* tetragonal strontium lanthanum tin oxide (SrLa2SnO) in No. 123: r²SCAN+rVV10 reflectivity for light of wavelength 450 nm 46 %, reflectivity for light of wavelength 550 nm 42 %, reflectivity for light of wavelength 633 nm 40 %, reflectivity for light of wavelength 650 nm 41 %
* tetragonal Ca2ZnIn intermetallic in No. 123: r2SCAN reflectivity for light of wavelength 450 nm 57 %, reflectivity for light of wavelength 550 nm 53 %, reflectivity for light of wavelength 633 nm 60 %, reflectivity for light of wavelength 650 nm 61 %
* ScIrB4 in Pbam: r2SCAN reflectivity for light of wavelength 450 nm 44 %, reflectivity for light of wavelength 550 nm 41 %, reflectivity for light of wavelength 633 nm 41 %, reflectivity for light of wavelength 650 nm 41 %
* monoclinic Ca8IrSn2 intermetallic in No. 12: r2SCAN reflectivity for light of wavelength 450 nm 50 %, reflectivity for light of wavelength 550 nm 48 %, reflectivity for light of wavelength 633 nm 47 %, reflectivity for light of wavelength 650 nm 47 %
* rhombohedral Sc4PtCu3 intermetallic in No. 166: r2SCAN reflectivity for light of wavelength 450 nm 26 %, reflectivity for light of wavelength 550 nm 40 %, reflectivity for light of wavelength 633 nm 54 %, reflectivity for light of wavelength 650 nm 56 %
* Ru2AlP in Cmcm: r2SCAN reflectivity for light of wavelength 450 nm 40 %, reflectivity for light of wavelength 550 nm 47 %, reflectivity for light of wavelength 633 nm 50 %, reflectivity for light of wavelength 650 nm 50 %
* TaNi2Zn in P4/mmm: r2SCAN reflectivity for light of wavelength 450 nm 44 %, reflectivity for light of wavelength 550 nm 59 %, reflectivity for light of wavelength 633 nm 61 %, reflectivity for light of wavelength 650 nm 61 %
* Eu2Ir2O7 in Fd-3m: r2SCAN reflectivity for light of wavelength 450 nm 19 %, reflectivity for light of wavelength 550 nm 11 %, reflectivity for light of wavelength 633 nm 3 %, reflectivity for light of wavelength 650 nm 2 %
* Hf5PdSn3 in P63/mcm: r2SCAN reflectivity for light of wavelength 450 nm 47 %, reflectivity for light of wavelength 550 nm 48 %, reflectivity for light of wavelength 633 nm 50 %, reflectivity for light of wavelength 650 nm 50 %
* hexagonal YNi3Al2 intermetallic in No. 191: r2SCAN reflectivity for light of wavelength 450 nm 46 %, reflectivity for light of wavelength 550 nm 61 %, reflectivity for light of wavelength 633 nm 67 %, reflectivity for light of wavelength 650 nm 67 %
* orthorhombic Ni6In2AlSn3 intermetallic in No. 25: r2SCAN reflectivity for light of wavelength 450 nm 38 %, reflectivity for light of wavelength 550 nm 47 %, reflectivity for light of wavelength 633 nm 63 %, reflectivity for light of wavelength 650 nm 64 %
* Er6Zn23Ge in Fm-3m: r2SCAN reflectivity for light of wavelength 450 nm 55 %, reflectivity for light of wavelength 550 nm 59 %, reflectivity for light of wavelength 633 nm 60 %, reflectivity for light of wavelength 650 nm 60 %